DFT results

According to r2SCAN+rVV10, a surface Mo atom (bonded to O and 10 Mo, and to F of the adsorbate; 1.1 Å below the adsorbate-free surface's top heavy atom) beside intact adsorbed HfF4 on Mo(110), with half a layer of O in threefold hollows (2×1) (coverage 0.89 per nm²) has a d_Mo-O of 2.15 Å, a shortest Mo–Mo bond of 2.54 Å, a largest bonded Mo–Mo distance of 3.26 Å and a Mo–F(ads) bond length of 2.29 Å.